Compound  Space group  Case  Method  Remark  Result  measured
Cu2CdGeSe2S2  P1  -  LAK  -  theoretical band gap 0.7 eV  -
Cd1 Pb2 S3  Immm, no. 71  biaxially strained by +0.8% in the (001) plane  PBEsol  -  frequency of the lowest Γ-point optical mode (negative values denote imaginary frequencies) -47.83 cm^-1  -
GaIn3PAs3  Cm  -  PBEsol  -  E_form -0.2 eV/atom  -
Cu1 O3 V1  Cmcm, no. 63  -  HISS  doubtful  theoretical smallest valence-to-conduction band gap at the same k-point 2.027 eV  -
Mo3 Ta1 Ti2  P4mm, no. 99  -  EAM (force field)  -  atomic volume 16 Å^3/atom  -
Ge3 Si5 V2 W2  P4mm, no. 99  -  PBEsol  -  bulk modulus B0 192 GPa  -
Al4 As5 Ga1  I-4m2, no. 119  -  PET-OMAD-S+D3(BJ) (machine-learned potential)  -  frequency of the lowest Γ-point optical mode (negative values denote imaginary frequencies) 61.56 cm^-1; orientation-averaged phonon thermal conductivity at room temperature 33.65 W/m-K; phonon thermal conductivity κph in the plane normal to c at room temperature 38.19 W/m-K; average lattice thermal conductivity of the isotopically pure crystal at room temperature 33.82 W/m-K  -
Pb5 S1 Se2 Te2  R3m, no. 160  -  HSE12s  doubtful  me* 0.15 m₀  -
wurtzite ZnSe  P63mc  -4.5% biaxial strain in the (10-10) plane, other dimensions held  PBEsol  -  frequency of the lowest Γ-point optical mode (negative values denote imaginary frequencies) 37.79 cm^-1; average electronic part of the relative permittivity 7.116; directionally averaged long-wavelength refractive index 2.668  unstrained ZnSe (F-43m): refractive index = 2.4 (at 2500 nm); unstrained ZnSe (zincblende, F-43m): electronic permittivity = 6.2 (300 K)
Nb4WCr  P4/mmm  -  r2SCAN  without LO-TO splitting  highest phonon wavenumber at q = 0 (without LO–TO splitting) 259 cm^-1  -
NbPtGa  F-43m  -  PBEsol  without LO-TO splitting  highest phonon wavenumber at q = 0 (without LO–TO splitting) 214 cm^-1  -
La1 Na1 Sr2 Te4  P2/m, no. 10  -  r2SCAN  -  theoretical band gap 1.4 eV  -
TaNb5Co2  I4/mmm  -  PET-OMat-S (machine-learned potential)  -  VRH shear modulus G 40.34 GPa; E_VRH 112.6 GPa; C11 247.5 GPa; C12 145.6 GPa; C13 147.1 GPa; C33 244.1 GPa  -
As1 Fr1 Na2 S4  I-42m, no. 121  biaxially strained by +1.5% in the (100) plane  PBEsol  -  atomic volume 29 Å^3/atom  -
Sc2InAlN4  C2/m  -  B1WC  -  theoretical smallest valence-to-conduction band gap at the same k-point 2.916 eV  -
Ge1 Mg4 Sn1  R-3m, no. 166  -  PET-OMAD-S (machine-learned potential)  -  VRH shear modulus G 28.51 GPa; E_VRH 70.68 GPa; C11 80.85 GPa; C12 29.18 GPa; C13 24.89 GPa; C33 87.84 GPa  -
Al1 Ga4 N5  I-4m2, no. 119  -  r2SCAN  -  mass density 5.584 g/cc; average nearest-neighbour interatomic distance 1.931 Å; lattice parameter a 3.164 Å; lattice parameter c 22.33 Å; average nearest-neighbor distance at the 4-coordinate Ga site 1.946 Å  -
Al1 Ga2 In1 O6  R-3, no. 148  biaxially strained by +0.75% in the (0001) plane  r2SCAN+D3(BJ)-ATM  -  E_strain 1.881 meV/atom; direction-averaged in-plane stress σip (positive for tension) 3.820 GPa  -
D022 VNi3  I4/mmm, no. 139  biaxially strained by -1.5% in the (001) plane  HSE06  -  frequency of the lowest Γ-point optical mode (negative values denote imaginary frequencies) 210.5 cm^-1  -
Mg3 S2 Te2 Zn1  Pmm2, no. 25  -  rSCAN  -  me* 0.22 m₀  -
As3 Be4 K1  P4/mmm, no. 123  -  PBEsol  -  atomic volume 17 Å^3/atom  -
Al1 Ni1 Zn1  P42/mmc, no. 131  -  AM05  -  density of states within about 0.2 eV of the Fermi energy 0.361 states/eV per atom  -
Ba2 O6 Ti1 Zr1  Fm-3m, no. 225  -1.5% [111] uniaxial strain  TM  -  atomic volume 14 Å^3/atom  -
Cu3 In1  Pm-3m, no. 221  -  LDA  -  atomic volume 13 Å^3/atom  -